Computed values

Formula  Case  Functional  Remark  Core-level C 1s binding energy (from the Fermi level, calibrated to one measured line) [eV]
clean (010)-oriented NiSi surface (Pnma convention, b shorter than a and c)  C atom (bonded to 3 H and C) of intact adsorbed EtSH, coverage 0.89 per nm²  RPBE ΔSCF on r2SCAN+rVV10 geometries  its lab check passed, but had no case like this; the thin slab distorts; the surface is metastable, as it has a lower form; at best metastable, as a reacted form is lower; the hole is probably overscreened in this small cell  285.18